Calculated properties

formula	space group	case	expt.	functional	result
Mo2TaY5O16	P2/c	-	-	DFT (r2SCAN)	incompressibility 128 GPa
GaAu	Pnma	-	-	DFT-PBEsol	formation enthalpy -0.3 eV per atom
Ga6Ge4O15	P3	-	-	DFT (r2SCAN)	ρ 5.20 g cm⁻³; energy above the convex hull of competing phases 63 meV/atom; cohesive energy Ec 4.85 eV per atom
Fe4B6O13	I-42m	-	-	r2SCAN+U	highest magnetic moment on any atom 3.34 Bohr magnetons; magnetisation μ0M 0.00 T; energy change from FM to the most stable non-FM ordering -30 meV per magnetic atom
Cd2Te3I2Br2	P-3m1	gap: G0W0, wavelength: 193, period: 100, width: 30, height: 150	-	Meep, on r2SCAN+D4 with the gap of G0W0@r2SCAN	polarization extinction ratio (PER) of the wire grid at 193 nm 30.8 dB; pass-axis transmittance of the wire grid at 193 nm 29 %
ZnMg2Li3As3	I-4m2	-	-	DFT (r2SCAN)	ρ 3.55 g cm⁻³; energy above the convex hull of competing phases 12 meV/atom; cohesive energy Ec 2.82 eV per atom
Sc2InC	P63/mmc	-	-	DFT-PBEsol	ρ 4.98 g cm⁻³; energy above the convex hull of competing phases 23 meV/atom; total density of states (TDOS) at EF 0.47 per eV per atom
Fe3Al (triiron aluminide)	I4/mmm	-	-	DFT (r2SCAN)	energy above the convex hull of competing phases 31 meV/atom; total density of states (TDOS) at EF 0.45 per eV per atom
Cu3GeO4(0001)	R3m	-	-	DFT (r2SCAN)	E_surf 0.6 J/m2
Sr7Ru3O13	P4/mmm	-	-	DFT (r2SCAN)	minimum directional plasma frequency 0.20 eV; ħω_p (largest principal component) 2.90 eV; ωp,a 2.90 eV; plasma energy along the b direction 2.90 eV; ωp (E ∥ c) 0.20 eV; r.m.s. velocity on the Fermi surface 4.11 10⁵ m/s
Al4ZnON4	P63mc	-	-	DFT (r2SCAN)	a-axis lattice thermal conductivity at 300 K (r2SCAN, phonon BTE) 85.08 W/mK; b-axis κl at T = 300 K obtained by solving the BTE with the r²SCAN functional 85.08 W/mK; lattice thermal conductivity along [001] at 300 K obtained by solving the BTE with r2SCAN force constants 35.74 W/mK; MFP below which phonons contribute 50% of κ_lat at 300 K (r²SCAN, BTE) 96.5 nm; κL (avg., isotopically pure, 300 K, r2SCAN-BTE) 70.52 W/mK; τ_4ph⁻¹/τ_tot⁻¹ for heat-carrying modes (r2SCAN-BTE, T = 300 K) 4.0 %
rhombohedral aluminum trifluoride	-	-	band gap = 11.0 eV (approximate value)	an optimally tuned hybrid	calculated bandgap 14.5 eV